Calculated properties

Crystal; Space group; Case; Functional; Remark; Result
low-density a-InGaZnO₄ model with ρ = 5.53 g·cm⁻³; -; "In atom (with a share of the trapped electrons; neighbours O at 2.19, 2.20 and 2.22 Å; nearest metal In at 2.98 Å; 2.71 Å from the defect) at interstitial H (charge -1; as a hydroxyl; nearest metals Zn at 2.5 Å, Ga at 2.6 Å, In at 2.7 Å, Zn at 2.8 Å and Ga at 3.0 Å)"; r2SCAN; "not checked against measurements; a learned potential made the glass; the structure isn't a minimum in HSE06; metals trap two of the electrons, and in HSE06 such forms are almost never as stable as charge +1; includes a lasting rearrangement of the glass; without the cell's charged background, about 0.2 eV higher per unit of positive charge; with the core hole its sign may differ"; "In 1s binding energy shift without final-state effects, relative to the In average in the defect-free film 0.86 eV; defect-induced initial-state shift in the In 1s binding energy of the same atom 0.71 eV"
Ru(CO)₂ on the (0001) surface of ruthenium precovered with 3.9 nitrogen atoms per nm²; -; A = 1.02 nm²; optB88-vdW//rev-vdW-DF2; "the same calculation in rev-vdW-DF2 missed its lab check on clean surfaces; the search may have missed a lower arrangement of the layer"; "energy of formation from Ru(s), CH₄(g), H₂O(g) and H₂(g) 3.04 eV; adsorption energy difference from the bare surface (positive if weaker) 0.34 eV"
α-cristobalite SiO₂(101) surface with a single-silanol density of 4.9 nm⁻²; -; "reaction O-BCl2* + H → O-BCl* + HCl (ligand's removal by a hydrogen atom; following O-H* + BCl3 → O-BCl2* + HCl; the grafted B is bonded to one O of the surface), surface supercell of 1.63 nm²"; r2SCAN+rVV10; -; "QTAIM (Bader) charge of the reacting B atom at the transition state 1.76 e; QTAIM (Bader) charge of the reacting Cl atom at the transition state -0.35 e; QTAIM (Bader) charge of the reacting H atom at the transition state 0.16 e"
InMe3 adsorbed on fluorinated monoclinic HfO2(-111), with 18.3 F per nm²; -; not dissociated, surface concentration 0.76E14 cm-2; RPA@PBEsol//r2SCAN+rVV10; "not checked against measurements; partly dissociated, with a bond stretched by over 18%; the surface is metastable, as it has a lower form; at best metastable, as a reacted form is lower in r2SCAN+rVV10; a bond of the surface opens"; adsorption energy, defined as E(adsorbate/surface) − E(surface) − E(free adsorbate) -0.86 eV
Si(100)-(2×1), with one H on each dimer atom; -; reaction Si-H* + Ru(tmm)(CO)3 → Si-Ru(CO)3(tmm·H)* (Ru(tmm)(CO)3 = tricarbonyl(trimethylenemethane)ruthenium), 1.18 nm² cell; optB88-vdW//r2SCAN+rVV10; not checked against measurements; final-state energy with products adsorbed, relative to reactants at infinite separation -0.80 eV
MoSi2; I4/mmm; (100) surface, C11b structure, 16.0 Å slab, with a stepped cut in a cell of 3.20 × 15.63 Å, for the Si atom 1.53 Å below the outermost atom; r2SCAN; -; "Bader effective charge Q -0.06 e; nearest-neighbour Si-Si distance 2.536 Å"
dissociative attachment process e + SnHBr₃ → H⁻ + SnBr₃ in the gas phase; -; -; ωB97M-V//ωB97X-D3(BJ); not checked against measurements; thermochemical threshold at 0 K 2.06 eV
adsorbed HF on β-Si₃N₄(101̄0) with surface densities of 4.5 nm⁻² NH₂ and 4.5 nm⁻² NH; -; not dissociated, surface concentration 0.76E14 cm-2; r2SCAN+rVV10; -; "smallest H-acceptor separation among adsorbate-donated F-H···N hydrogen bonds 1.43 Å; largest change in F-H bond length on adsorption 0.124 Å"